First-principles data

Calculations on a tavorite-type iron(III) sulfate fluoride(001) slab (C2/c) (terminated by half a plane of Fe, with O beneath, from the bulk band edges) with r2SCAN+U yield an ionization potential of 9.58 eV.

Calculations on an As<sub>2</sub>SeS<sub>2</sub>(100) slab (P2<sub>1</sub>/c) (S-terminated, with As beneath, from the bulk band edges) with r2SCAN+rVV10 yield an ionization potential of 5.58 eV.